Simulation summary

When NbO4Zr (P-4m2) is calculated with GGA-PBE, the DOS within ~0.2 eV of EF is 0.652 states/eV per atom. When zinc silicon phosphide (ZnSiP2) (P3m1) is calculated with r²SCAN, the DOS within ~0.2 eV of EF is 0.172 states/eV per atom and the Fermi velocity averaged over the Fermi surface is 3.445 10⁵ m/s. We ran GGA-PBE on Heusler Co2MnSi (Fm-3m) (remark: doubtful) and found that its DOS within ~0.2 eV of EF is 0.292 states/eV per atom and its spin polarization near EF is 99.19 %. We ran r²SCAN on Li3Ag3Sn2 (Pmm2) and found that its DOS within ~0.2 eV of EF is 0.254 states/eV per atom. When TaNb2N3 (Immm) is calculated with GGA-PBE, the DOS within ~0.2 eV of EF is 0.463 states/eV per atom. When Sc2SiZn (P4/mmm) is calculated with GGA-PBEsol, the DOS within ~0.2 eV of EF is 0.679 states/eV per atom and the Fermi velocity averaged over the Fermi surface is 2.914 10⁵ m/s. When a two-dimensional structure of NbSSe (+3% biaxial strain in its plane) is calculated with GFN1-xTB (tight binding), the DOS within ~0.2 eV of EF is 1.578 states/eV per atom, the strain energy per atom is 12.62 meV atom⁻¹ and the average in-plane stress (tensile positive) is 1.957 N/m. We ran r²SCAN+rVV10 on ordered PtS0.5Se0.5 (P-6m2) (on the lattice of Ni2SSe) and found that its DOS within ~0.2 eV of EF is 0.401 states/eV per atom.